ordered YPt2Ga0.5Al0.5 (P-3m1, trigonal) was studied in DFT (r2SCAN), where its electronic density of states N(EF) with SO coupling equals 0.50 per eV per atom.